At the r2SCAN+rVV10 shifted to the HSE06 gap level, Rb$_{4}$GeTcS$_{6}$ [No. 1] shows a n (λ = 589 nm, E at 8° to a) of 2.21, an index of refraction at 589 nm for light polarized 34° from the c-axis of 2.47 and an index of refraction at 589 nm along a principal axis tilted 23° from b of 2.53.
At the r2SCAN+rVV10 shifted to the HSE06 gap level, C14H13N3O3 [Cc] shows an index of refraction at 589 nm for light polarized 17° from the c-axis of 1.63, a refractive index for 589 nm light polarised parallel to the b-axis of 2.10 and a n (λ = 589 nm, E at 43° to a) of 2.50.
According to r2SCAN+rVV10 shifted to the HSE06 gap, CsTlIBr [No. 160] has a n$_{⊥c}$ (λ = 589 nm) of 2.00 and an index of refraction for c-polarized light (589 nm) of 2.03.
According to r2SCAN+U shifted to the HSE06 gap, TlCr(SO$_{4}$)$_{2}$ [No. 12] has a refractive index at 589 nm nearly parallel to a* of 1.74, a refractive index for 589 nm light polarised parallel to the b-axis of 1.76 and an index of refraction at 589 nm for light polarized 8° from the c-axis of 1.77.
At the r2SCAN+rVV10 shifted to the HSE06 gap level, C$_{20}$H$_{16}$N$_{4}$O$_{16}$Yb$_{2}$ [No. 2] shows an index of refraction at 589 nm along a principal axis tilted 28° from b of 1.53, a n (λ = 589 nm, E at 25° to a) of 1.75 and an index of refraction at 589 nm for light polarized 32° from the c-axis of 1.88.
At the r2SCAN+rVV10 shifted to the HSE06 gap level, PbIF [P4/nmm] shows a n$_{⊥c}$ (λ = 589 nm) of 2.58 and an index of refraction for c-polarized light (589 nm) of 2.25.
According to r2SCAN+rVV10 shifted to the HSE06 gap, C$_{8}$H$_{18}$N$_{4}$O$_{4}$ [No. 14] has an index of refraction at 589 nm for light polarized 6° from the c-axis of 1.54, a refractive index at 589 nm nearly parallel to a* of 1.64 and a refractive index for 589 nm light polarised parallel to the b-axis of 1.78.
According to r2SCAN+rVV10 shifted to the HSE06 gap, Cs$_{2}$Ce$_{2}$PaS$_{6}$ [No. 12] has an index of refraction at 589 nm for light polarized perpendicular to the ab-plane of 2.07, a refractive index at 589 nm for light polarized along a of 2.23 and a refractive index for 589 nm light polarised parallel to the b-axis of 2.29.
According to r2SCAN shifted to the HSE06 gap, RbAgBe2F6 [C2/c] has a refractive index at 589 nm normal to the bc plane of 1.45, a refractive index for 589 nm light polarised parallel to the b-axis of 1.46 and an index of refraction for c-polarized light (589 nm) of 1.46.
At the r2SCAN+rVV10 shifted to the HSE06 gap level, AgIn$_{5}$Te$_{8}$ [No. 5] shows a refractive index (589 nm, nearly ⊥ ab plane) of 3.69, a refractive index for 589 nm light polarised parallel to the b-axis of 3.70 and a n (λ = 589 nm, E at 5° to a) of 3.77.
At the r2SCAN+rVV10 shifted to the HSE06 gap level, C$_{6}$H$_{24}$F$_{2}$N$_{12}$O$_{10}$P$_{2}$ [No. 1] shows an index of refraction at 589 nm for light polarized 4° from the c-axis of 1.47, a n (λ = 589 nm, E at 13° to a) of 1.67 and an index of refraction at 589 nm along a principal axis tilted 23° from b of 1.68.
According to r2SCAN shifted to the HSE06 gap + spin-orbit coupling, BiMgO$_{2}$F [No. 99] has a n$_{⊥c}$ (λ = 589 nm) of 2.09 and an index of refraction for c-polarized light (589 nm) of 1.91.
At the r2SCAN+U shifted to the HSE06 gap level, YMnGeO5 [P-1] shows a n (λ = 589 nm, E at 36° to a) of 1.93, an index of refraction at 589 nm along a principal axis tilted 25° from b of 2.00 and an index of refraction at 589 nm for light polarized 4° from the c-axis of 2.11.
At the r2SCAN+rVV10 shifted to the HSE06 gap level, C$_{13}$H$_{18}$N$_{4}$O$_{3}$S [No. 2] shows an index of refraction at 589 nm along a principal axis tilted 34° from b of 1.55, an index of refraction at 589 nm for light polarized 21° from the c-axis of 1.90 and a n (λ = 589 nm, E at 25° to a) of 2.18.
At the r2SCAN shifted to the HSE06 gap level, KBeMnS3 [Cmcm] shows a refractive index at 589 nm for light polarized along a of 3.24, a refractive index for 589 nm light polarised parallel to the b-axis of 2.37 and an index of refraction for c-polarized light (589 nm) of 2.56.
At the r2SCAN shifted to the HSE06 gap level, Cu$_{2}$MgSn$_{3}$S$_{8}$ [No. 166] shows a n$_{⊥c}$ (λ = 589 nm) of 3.32 and an index of refraction for c-polarized light (589 nm) of 3.36.
At the r2SCAN shifted to the HSE06 gap level, DyPaN2Se [I4mm] shows a n$_{⊥c}$ (λ = 589 nm) of 3.28 and an index of refraction for c-polarized light (589 nm) of 2.92.
According to r2SCAN shifted to the HSE06 gap + spin-orbit coupling, CaMgPuO$_{6}$ [No. 163] has a n$_{⊥c}$ (λ = 589 nm) of 2.95 and an index of refraction for c-polarized light (589 nm) of 2.75.
According to r2SCAN shifted to the HSE06 gap, CuNpO$_{4}$ [No. 14] has an index of refraction at 589 nm for light polarized 7° from the c-axis of 2.31, a refractive index for 589 nm light polarised parallel to the b-axis of 2.43 and a refractive index at 589 nm nearly parallel to a* of 2.58.
According to r2SCAN+U shifted to the HSE06 gap, LiMn2F7 [C2/c] has a refractive index for 589 nm light polarised parallel to the b-axis of 1.62, a n (λ = 589 nm, E at 19° to a) of 1.63 and an index of refraction at 589 nm for light polarized 20° from the c-axis of 1.76.
According to r2SCAN+rVV10 shifted to the HSE06 gap, SbH3SO4F6 [P-1] has an index of refraction at 589 nm along a principal axis tilted 30° from b of 1.47, an index of refraction at 589 nm for light polarized 34° from the c-axis of 1.48 and a n (λ = 589 nm, E at 10° to a) of 1.51.
According to r2SCAN shifted to the HSE06 gap, Ag$_{2}$O [No. 72] has a refractive index at 589 nm for light polarized along a of 2.83, a refractive index for 589 nm light polarised parallel to the b-axis of 2.99 and an index of refraction for c-polarized light (589 nm) of 3.39. Experiment gives Ag2O (Pn-3m) a refractive index of 2.7.
According to r2SCAN shifted to the HSE06 gap, LiCuSbO4 [Imma] has a refractive index at 589 nm for light polarized along a of 1.94, a refractive index for 589 nm light polarised parallel to the b-axis of 1.97 and an index of refraction for c-polarized light (589 nm) of 1.89.
At the r2SCAN shifted to the HSE06 gap level, BaFeN$_{2}$ [No. 64] shows a refractive index at 589 nm for light polarized along a of 3.29, a refractive index for 589 nm light polarised parallel to the b-axis of 3.20 and an index of refraction for c-polarized light (589 nm) of 3.43.